First-principles data

trigonal BeCdHgSe3 (P3m1), (11-20) surface, film 6.1 angstroms in thickness | r²SCAN | electron affinity χ 4.14 eV